DFT results

formula & space group & system & theory & remark & result \\
\hline
GaP & - & Vac_{P} center, charge +3, atom: Ga with 3 P at 2.29 Å, 2.9 Å from the defect & r2SCAN & - & net Bader charge on Ga in the ground state 0.74 e; Bader charge difference Δq of Ga (defective minus pristine crystal) -0.06 e \\
amorphous In-Zn oxide (In:Zn = 2:1) & - & O atom (bonded to 4 In; 3.24 Å from the defect) at an O vacancy holding one H (charge +1; as H on metal; the missing O was bonded to 3 In and 1 Zn; nearest metals Zn at 2.0 Å, In at 2.1 Å, In at 2.2 Å, In at 2.8 Å and In at 3.5 Å) & HSE06 on r²SCAN geometries & such values missed their lab check; a learned potential made the glass & ¹⁷O quadrupolar coupling constant C_Q 2.50 MHz \\
β-Ga2O3 & C2/m & Ca on Ga's site next to interstitial Ga, in its lowest form at each charge & r2SCAN & not checked against measurements & lowest principal value of the elastic dipole tensor for q = +2, EF = E_VBM (positive = expansive) 14.6 eV; intermediate principal double-force moment of the defect (elastic dipole, positive = expansive), charge +2, Fermi level at the top of the valence band 17.3 eV; largest eigenvalue of the defect force-dipole tensor at charge +2, with the Fermi level at the valence band edge (positive when the defect expands the lattice) 32.0 eV \\
hydroxylated monoclinic ZrO2(001), with 7.5 bridging OH per nm² & - & reaction O-H* + HfCl4 → O-HfCl3* + HCl (first ligand exchange), 1.07 nm² cell & r²SCAN+rVV10 & this method missed its lab check on barriers; a higher saddle may lie on the way; a lower path may exist; the saddle covers only a later part of the step; the saddle covers only part of the step & backward barrier from the adsorbed products 0.60 eV \\
α-Al2O3 & - & Ag_{i} center, charge 0, spin 1/2, about C3 symmetry, nucleus: O with 3 Al at 1.80 to 1.90 Å and 1 Ag at 2.22 Å, 2.46 Å from the atom with the most spin, mean of 3 alike & r²SCAN on HSE06 geometries & this charge is never the stable one & eQV_zz/h at the ¹⁷O nucleus 2.43 MHz; ∫(ρ↑ − ρ↓) dV over the atom's Voronoi cell 0.108 electrons \\
hydrogen-terminated silicon (100)-(2×1) with singly capped dimer atoms, modified by adding 2.5 × 10¹⁴ cm⁻² of HF & - & recoil ejection of F from the surface, kick along the outward normal to the F atom, which has 1 F-Si bond to the surface and is outermost, 1.18 nm² cell at 0 K, one trajectory after a recoil of 5.077 eV, the departing fragment being the kicked atoms with any ligands that hung on them, less any that have broken away & r²SCAN molecular dynamics & may be off, as the trajectory didn't conserve energy well & drag-back force on the escaping fragment at 7.81 fs 3.65 eV/Å; drag-back force on the escaping fragment at 16.73 fs 4.04 eV/Å; drag-back force on the escaping fragment at 51.23 fs -8.42 eV/Å; drag-back force on the escaping fragment at 67.73 fs 3.78 eV/Å; drag-back force on the escaping fragment at 148.73 fs 0.25 eV/Å; drag-back force on the escaping fragment at 282.23 fs 3.17 eV/Å \\
amorphous In-Ga-Zn-O (In:Ga:Zn = 1:4:1) & - & O atom (bonded to 1 In, 1 Ga and 1 Zn; 3.33 Å from the defect) at interstitial H (charge -1; as H on metal; nearest metals In at 1.9 Å, Ga at 1.9 Å, Zn at 2.6 Å, Ga at 2.8 Å and Zn at 3.1 Å) & HSE06 on r²SCAN geometries & such values missed their lab check; a learned potential made the glass; usually not the lowest form at this charge; includes a lasting rearrangement of the glass & ¹⁷O quadrupolar coupling constant C_Q 5.33 MHz \\
ordered Mg0.5Zn0.5O & Pmc21 & Pb_{Mg} center, an ordered alloy & HSE06 & a further charge may be stable & highest thermodynamically stable charge state 2 e; lowest stable charge state 0.00 e \\
SiC & P63mc & Nb on Si's site at the C core of the basal 90° Shockley partial, 4H polytype, Burgers vector 1/3⟨1-100⟩, line along ⟨11-20⟩, glide plane (0001), core structure: glide set, with the single-period reconstruction, one defect per 12.3 Å of line & r2SCAN & this method missed its lab check in Si & segregation energy from the bulk (charge state +1) to the dislocation core (charge state 0), Fermi level at mid-gap, sign chosen so that positive means attraction 1.81 eV; Eb to the dislocation (q = +1, Eb > 0 attractive) 1.46 eV; Eb to the dislocation (q = 0, Eb > 0 attractive) 2.29 eV; Eb to the dislocation (q = -1, Eb > 0 attractive) 3.44 eV \\
Mo & Im-3m & ordered alloy with P on 1 of 16 Mo sites, neutral Mo15P cell of symmetry Pm-3m, in tension along [100], other stresses relaxed & r2SCAN & - & [010] lateral strain at a longitudinal tensile strain of 15% -4.7 % \\
HfF4(-111) & - & reaction HfH* + F* + SiH4(g) → HfH2* + SiH3F(g) at a top Hf atom (originally bonded to 6 F), 1.78 nm² cell & r²SCAN+rVV10 & not checked against measurements & ligand uptake energy (negative = exothermic) 1.01 eV \\
hexagonal La2O3 & - & Ge_{La}–N_{O} complex, charge +2, on the O site with 4 La at 2.37 to 2.45 Å, atom: O with 1 N at 1.52 Å and 5 La at 2.65 to 2.90 Å, 1.5 Å from the defect & PBEsol ΔSCF on r²SCAN geometries & such values missed their lab check & O 1s core-level shift relative to the same site in the perfect crystal 2.45 eV; O 1s XPS chemical shift vs. the mean of all oxygen sites in the defect-free crystal 2.18 eV \\